Task: estimate the r²SCAN+rVV10 with HSE06 band edges result for P63/mmc La(0001) on Fm-3m CaF2(111) (remark: this method failed a lab check: a barrier's change between two metals on one substrate).
Answer: electron Schottky barrier 1.76 eV and hole Schottky barrier 7.73 eV

Task: estimate the r²SCAN+rVV10 with HSE06 band edges result for a film of 3C-Ag(110) on half-Heusler NbFeSb(110) (remark: this method failed a lab check: a barrier's change between two metals on one substrate).
Answer: electron Schottky barrier 0.741 eV and hole Schottky barrier 0.515 eV

Task: estimate the r²SCAN+rVV10 with HSE06 band edges result for Fm-3m Al(100) on Cmcm La3TaO7(001) (remark: this method failed a lab check: a barrier's change between two metals on one substrate).
Answer: electron Schottky barrier 1.10 eV and hole Schottky barrier 3.83 eV

Q: What does r²SCAN+rVV10 with HSE06 band edges give for a film of cubic PtSn2(111) on B1 CdO(100) (remark: this method failed a lab check: a barrier's change between two metals on one substrate)?
A: The electron Schottky barrier is -0.945 eV and the hole Schottky barrier is 1.82 eV.

Task: estimate the r²SCAN+rVV10 with HSE06 band edges result for Pm-3m Ni3Si(110) on Fm-3m MgO(100) (remark: this method failed a lab check: a barrier's change between two metals on one substrate).
Answer: electron Schottky barrier 3.20 eV and hole Schottky barrier 3.50 eV

Task: estimate the r²SCAN+rVV10 with HSE06 band edges result for P42/mnm IrO2(100) on P-1 CaGe2O5(100) (remark: this method failed a lab check: a barrier's change between two metals on one substrate).
Answer: electron Schottky barrier 1.26 eV and hole Schottky barrier 3.41 eV

Q: What does r²SCAN+rVV10 with HSE06 band edges give for monolayer InSe supported on Ni(100) (remark: the sheet didn't stay whole; this method failed a lab check: a barrier's change between two contacts, against spectra)?
A: The electron Schottky barrier is 0.506 eV and the hole Schottky barrier is 1.91 eV.

Task: estimate the r²SCAN+rVV10 with HSE06 band edges result for the WO3(001) (monoclinic tungsten trioxide structure)–Ag(001) interface.
Answer: electron Schottky barrier 0.289 eV

Q: What does r²SCAN+rVV10 with HSE06 band edges give for a film of rock-salt NbN(100) on hexagonal YCuO2(11-22) (remark: this method failed a lab check: a barrier's change between two metals on one substrate)?
A: The electron Schottky barrier is 1.30 eV and the hole Schottky barrier is 2.63 eV.

Task: estimate the r²SCAN+rVV10 with HSE06 band edges result for a film of monoclinic Nb6C5(11-1) on trigonal SrSb2O6(11-20) (remark: this method failed a lab check: a barrier's change between two metals on one substrate).
Answer: electron Schottky barrier 0.675 eV and hole Schottky barrier 4.18 eV

Task: estimate the r²SCAN+rVV10 with HSE06 band edges result for a film of tetragonal SrNb4O6(001) on hexagonal CaIn2P2(0001), lattice match 2 (remark: this method failed a lab check: a barrier's change between two metals on one substrate).
Answer: electron Schottky barrier 1.39 eV and hole Schottky barrier -0.246 eV

Task: estimate the r²SCAN+rVV10 with HSE06 band edges result for Pm-3n V3Si(100) on Cmce Ba5Sb4(001), fit 2 (remark: this method failed a lab check: a barrier's change between two metals on one substrate).
Answer: electron Schottky barrier 0.473 eV and hole Schottky barrier 0.241 eV

Q: What does r²SCAN+rVV10 with HSE06 band edges give for the HfSiO4(101) (zircon structure)–Cu(111) interface?
A: The electron Schottky barrier is 3.78 eV.

Task: estimate the r²SCAN+rVV10 with HSE06 band edges result for Immm Nb3B4(001) on R-3 In6WO12(12-3-1) (remark: this method failed a lab check: a barrier's change between two metals on one substrate).
Answer: electron Schottky barrier 0.117 eV and hole Schottky barrier 3.60 eV

Q: What does r²SCAN+rVV10 with HSE06 band edges give for a film of hexagonal TaB2(0001) on α-Li3N(10-10) (remark: this method failed a lab check: a barrier's change between two metals on one substrate)?
A: The electron Schottky barrier is 0.345 eV and the hole Schottky barrier is 1.66 eV.

Task: estimate the r²SCAN+rVV10 with HSE06 band edges result for a film of body-centered cubic Li(100) on cubic AlP(100) (remark: this method failed a lab check: a barrier's change between two metals on one substrate).
Answer: electron Schottky barrier 0.346 eV and hole Schottky barrier 1.92 eV